crystal  space group  functional  mass density [g/cm³]  average nearest-neighbor distance [Å]  a [Å]  lattice parameter b [Å]  c-axis lattice parameter [Å]  mean bond length between the Se site and its 5 nearest neighbours [Å]  experimental value
orthorhombic lead(II) selenide  Cmcm  rev-vdW-DF2  8.279  2.847  4.279  11.99  4.474  3.046  PbSe (clausthalite, cubic, Fm-3m): density = 8.1 g/cm³ (single crystal)